First-principles data

Ga2IrLa [Cmcm] by the learned potential PET-MAD, at its own relaxed structure and not DFT's => mean atomic volume of the MLFF-optimized structure 20.04 Å³/atom, formation energy from a machine learning potential at its own optimized geometries -0.835 eV per atom, machine-learned force field energy above the hull of competing phases at MLFF-optimised geometries -9 meV atom⁻¹
LaRhGa2 [Cmcm] by the learned potential PET-MAD, at its own relaxed structure and not DFT's => mean atomic volume of the MLFF-optimized structure 19.91 Å³/atom, formation energy from a machine learning potential at its own optimized geometries -0.855 eV per atom, machine-learned force field energy above the hull of competing phases at MLFF-optimised geometries 30 meV atom⁻¹
Be2BaGe2 [I4/mmm] by the learned potential PET-MAD, at its own relaxed structure and not DFT's => mean atomic volume of the MLFF-optimized structure 18.74 Å³/atom, formation energy from a machine learning potential at its own optimized geometries -0.262 eV per atom, machine-learned force field energy above the hull of competing phases at MLFF-optimised geometries 107 meV atom⁻¹
CaSr3Ag2O6 [Cm] by the learned potential PET-MAD, at its own relaxed structure and not DFT's => mean atomic volume of the MLFF-optimized structure 15.15 Å³/atom, formation energy from a machine learning potential at its own optimized geometries -2.121 eV per atom, machine-learned force field energy above the hull of competing phases at MLFF-optimised geometries 37 meV atom⁻¹